Calculated properties

GeO₂ with 10^16.3 gallium dopant atoms per cubic centimetre, synthesized at 1000 °C with the anion share set to 1
functional: r2SCAN
300 K Fermi level: 0.200 eV
thermodynamic supersaturation: -1.94 eV